Calculated properties

Compound; Space group; Method; Remark; Transverse sound velocity vt of the polycrystalline aggregate [km/s]; Debye temperature derived from elastic moduli [K]
FeAgPd5Cu2; Fmm2; EAM (force field); -; 2.062; 286.4
Cu4Zn2Ge2S4Te3Se; P1; PET-OMAD-S (machine-learned potential); -; 2.280; 273.5
Sr4FeCo3N8; Cm; PET-OMat-S (machine-learned potential); -; 2.376; 329.1
MnAg4Pt4; Cm; PET-OMat-S (machine-learned potential); -; 1.774; 234.5
Hf3Co2CuAu2; Ama2; PET-OMat-S (machine-learned potential); -; 1.978; 259.4
Sc4Cu3AuGa4; Pm; PET-MAD-S 1.6 (machine-learned potential); -; 2.632; 340.4
Cu8SiGe; P4/m; PET-OMAD-S (machine-learned potential); -; 2.173; 320.6
In3TeSeS2; P-1; PET-OMat-S (machine-learned potential); -; 1.958; 218.4
PdCuAu3; Cm; PET-OMAD-S (machine-learned potential); -; 1.450; 196.4
K2SiAsP; Ima2; DFT (r2SCAN); -; 2.292; 249.2
Ni6Au2Sn9Pb3; Pm; PET-OMat-S (machine-learned potential); -; 1.699; 205.0
MnIr3Al2; P-3m1; DFT (r2SCAN); -; 3.002; 416.9
Mn4GaC2As; P-6m2; DFT (PBEsol); -; 3.607; 543.7
CsRbCd2SbAs; Imm2; MACE-MPA-0 (machine-learned potential); -; 1.383; 139.6
InAl3P2Sb2; R3m; DFT (PBEsol); -; 2.825; 317.0
Ba8Te2SeSI4; Immm; PET-OMAD-S (machine-learned potential); -; 1.703; 168.2
BC2V6; R-3; PET-MAD-S 1.6 (machine-learned potential); -; 4.246; 634.1
Fe3Co8NiPd; Cm; EAM (force field); -; 2.373; 351.7
Ta3Nb3Ga2N2; Cm; PET-OMat-S (machine-learned potential); -; 2.639; 359.0
W2Cu3Pt9Ni2; Fmm2; MACE-MPA-0 (machine-learned potential); -; 2.174; 298.9
Ba2Ru2AsPF2; Imma; PET-MAD-S 1.6 (machine-learned potential); -; 2.474; 301.2
Cd2HgZn3Te6; P31m; Stillinger-Weber (force field); -; 1.763; 187.3
Ni7LiCu4; Pmm2; MACE-MPA-0 (machine-learned potential); -; 2.771; 410.8
ZrScTi2Ni8Al4; I4/mmm; PET-OMat-S (machine-learned potential); -; 2.965; 417.1
Ti4Pt2SiGe3; Amm2; DFT (r2SCAN); -; 3.086; 411.0
Mn5Co; Cmmm; DFT (PBEsol); doubtful; 3.946; 592.9
La4PSe2S; I4/mmm; DFT (PBEsol); -; 2.637; 293.6
RbK2Nb3O9; P3m1; DFT (PBEsol); -; 2.876; 409.0
Hf4MnFe3; P4/mmm; DFT (PBEsol); -; 2.569; 346.9
BeZnTe2; Pmc21; DFT (PBEsol); -; 2.360; 267.8
Mg2Cd2Zn4Te3Se5; Pm; PET-OMat-S+D3(BJ) (machine-learned potential); -; 1.881; 209.2
Ta4CoIr3Ge4; R3m; MACE-MPA-0 (machine-learned potential); -; 1.983; 252.6